Calculated properties

At the r2SCAN+rVV10 level, a surface O atom (bonded to 4 Zn; 1.6 Å below the adsorbate-free surface's top heavy atom) beside intact adsorbed aniline on fluorinated ZnO(10-10) (wurtzite) with F at 11.9 per nm² (adsorbed at a surface density of 0.75 × 10¹⁴ per cm²) (remark: the surface is metastable, as it has a lower form; a bond of the surface opens) shows a shortest bond length O-Zn of 1.87 Å and a longest bond length O-Zn of 2.23 Å.